At the r2SCAN+rVV10 level, the reaction MoO2Cl2 → MoO2Cl2* (between the inhibitors) at a full inhibitor layer of ethanethiol (bound by EtSH → C2H5S* + ½ H2; 5.9 per nm²) on clean (110) facet of Mo (slab cell with a surface area of 1.54 nm²) (remark: not checked against measurements; the inhibitors move aside, over an unknown barrier) shows a reaction energy (from the separated reactants to the adsorbed products) of -3.02 eV.
At the r2SCAN level, C substituting for Si at the coincidence interface of tetragonal WSi2(110) with Si-terminated 3C-SiC(111) (one solute atom per 0.71 nm², matched at 4:9 surface cells, rotated by 0.2°, SiC strained by -1.7% and -2.5%) (remark: not checked against measurements; an idealized interface, with no sites tried inside the SiC; a lower, rearranged form isn't counted; may not be fully relaxed) shows a free-surface segregation energy from a substitutional site in bulk WSi2 (negative if bound) (solute on the WSi2 fracture surface) of -1.83 eV.